First-principles data

Within r2SCAN, the (21-31) surface plane of zirconium silicide Zr2Si in P-62m is found to have a surface formation energy of 2.04 J/m^2.